Computed values

[PET-OMat-S (machine-learned potential)] (010)-oriented ordered TiSi0.5Ge0.5 surface [P-6m2], 5.2 Å slab: surface energy = 1.48 J/m²
[PBE] SrCuO2 [Cmcm], (001) surface, 6.0 Å film: surface energy = 0.89 J/m²
[PBEsol] LaIrSi3 [I4mm], (100) surface, 8.5 Å film: surface energy = 1.44 J/m²
[MACE-MPA-0 (machine-learned potential)] magnesium oxide (MgO), (001) face, 10.5 Å slab: surface energy = 0.71 J/m² [experiment: surface energy = 1.2 J/m² (rock-salt, (001) face)]